First-principles data

Calculations on In4Sn4Bi3Sb (No. 156) with MACE-MPA-0 (machine-learned potential) yield an energy of mixing from InSnSb and InSnBi in the P3m1 structure of -1.626 meV/atom.